Computed values

Within SevenNet-0 (machine-learned potential), LaCo2B2 [I4/mmm] (+1.6% biaxial strain in the (001) plane, other dimensions held) is found to have an E(ε) − E(0) of 7.302 meV atom⁻¹ and a mean biaxial stress (tension positive) of 5.229 GPa. Within DFT (PBEsol), Co2NiAg2CuAl6 [Pmm2, No. 25] is found to have an E_form of -0.32 eV atom⁻¹. Within PET-OMat-S (machine-learned potential), ZrGa12 intermetallic [Fm-3m, No. 225] is found to have a stiffness matrix element C11 of 27.66 GPa, a stiffness matrix element C12 of 50.29 GPa and a stiffness matrix element C44 of 20.11 GPa. Within rev-vdW-DF2, BN [P-6m2, No. 187] (+1% uniaxial strain parallel to [11-20]) is found to have an E(ε) − E(0) of 2.238 meV atom⁻¹ and a stress along the uniaxial loading direction (positive for tension) of 8.263 GPa. Within DFT (PBE), LiAgF2 (lithium silver fluoride) [R-3m, No. 166] is found to have an E_form of -1.95 eV atom⁻¹. Within DFT (PBEsol), Al6N5As [Cm, No. 8] is found to have an E_form of -1.12 eV atom⁻¹. Within DFT (PBE), ordered W0.5Mo0.5 [Cmmm, No. 65] ((001) in-plane biaxial strain of -1.5%) is found to have a calculated bandgap energy of 0.00 eV. YCdInO4 (yttrium cadmium indium oxide) [R3m, No. 160] (external pressure of 7.5 GPa) was studied in r2SCAN+rVV10, where its volume per atom equals 14.2 A^3/atom. Within SevenNet-l3i5 (machine-learned potential), ordered Ge0.5Sn1.5SiN4 [C2, No. 5] is found to have a B0 of 150 GPa. Ni12LiAl3 intermetallic [P4/mmm, No. 123] was studied in DFT (PBE), where its D(E) averaged from about 0.4 eV below to about 0.4 eV above EF equals 0.976 states/eV per atom, its spin polarization near the Fermi level equals -34.81 % and its highest spin moment of any atom equals 0.525 μB. CuGe2SnO5 [P3m1, No. 156] (+1.5% strain along [1-100], no Poisson relaxation) was studied in rev-vdW-DF2, where its calculated bandgap energy equals 0.00 eV. PdCu3As2 (palladium copper arsenide) [P-4m2, No. 115] was studied in SCAN (remark: doubtful: it includes the strain energy of another functional's geometry), where its E_form equals -0.10 eV atom⁻¹. Ag3Zn3Sn2 [Pm] was studied in DFT (r2SCAN), where its calculated bandgap energy equals 0.00 eV. Ta2MoC3 (tantalum molybdenum carbide) [P-3m1, No. 164] was studied in PET-OMat-S (machine-learned potential), where its lowest zone-center optical phonon frequency (negative if imaginary) equals 84.06 cm-1. 10H-ZnS (-3% strain along [1-100], no Poisson relaxation) was studied in PET-MAD-S 1.6 (machine-learned potential), where its E(ε) − E(0) equals 7.041 meV atom⁻¹ and its stress along the uniaxial loading direction (positive for tension) equals -3.895 GPa. Within DFT (PBEsol), K2As2SnS6 [P-3, No. 147] (same cell size and shape as Tl2As2SnS6) is found to have an ε(0) of 12.0. double perovskite Ba2FeWO6 [Fm-3m, No. 225] ((001) in-plane biaxial strain of -1%) was studied in DFT (PBEsol), where its volumetric mass density equals 7.769 g cm⁻³, its average nearest-neighbor distance equals 2.131 Å, its shortest O–neighbor distance in the first coordination shell equals 1.939 Å, its maximum distance from O to its first-shell neighbors equals 2.130 Å and its ε⊥ (normal to the (001) plane) equals 1.075 %. Within DFT (PBE), CsAlHf2S5O [Amm2, No. 38] is found to have a volumetric mass density of 4.857 g cm⁻³, an average nearest-neighbor distance of 2.321 Å, a cell length a of 4.970 Å, a cell length b of 9.274 Å, a c lattice constant of 10.28 Å and a ⟨dNN⟩ (Cs site, 10-fold coordination) of 3.465 Å. Within DFT (PBE), Mn3SeTe2 [Imm2, No. 44] (same cell size and shape as Zn3SeTe2) is found to have a D(E) averaged from about 0.2 eV below to about 0.2 eV above EF of 0.612 states/eV per atom, a spin polarization near the Fermi level of -41.83 % and a highest spin moment of any atom of 4.622 μB. Within DFT (PBE), a free-standing 2D crystal of WTe2 (tungsten telluride) is found to have an average in-plane Young's modulus of the sheet of 85.73 N/m. BaAl2 [P4/nmm] was studied in DFT (r2SCAN), where its B0 equals 26 GPa. Within DFT (PBEsol), ordered YIn0.5Ga0.5O3 [R3, No. 146] is found to have a lowest zone-center optical phonon frequency (negative if imaginary) of 134.9 cm-1. Within DFT (LDA), ordered Sr0.5Ca0.5Zr0.5Ti0.5O3 [I-4, No. 82] (+2% uniaxial strain parallel to [100]) is found to have a volume per atom of 12.1 A^3/atom. MoB [I41/amd] was studied in DFT (PBE), where its cell length a equals 3.123 Å, its c lattice constant equals 17.00 Å, its volumetric mass density equals 8.554 g cm⁻³ and its average nearest-neighbor distance equals 2.094 Å. As measured, it has a = 3.11 Å (MoB type) and a density of 8.77 g/cm³ (tetragonal, X-ray density).